We ran DFT (PBEsol) on a neutral Mo interstitial in CaMo6Te6 [P-6, #174] (supercell of 26 atoms) (remark: doubtful: the moment doesn't fit the electron count, so bands are partly filled on this k-mesh) and found that its net spin magnetic moment per cell is 1.336 μ_B and its maximum local spin moment is 0.948 μ_B.

When Bi on the Te site (site 1 of 2) in BaIn2Te4 [Cccm, #66] (site fraction 1/16) is calculated with optB86b-vdW, the net spin magnetic moment per cell is 1.001 μ_B and the maximum local spin moment is 0.440 μ_B.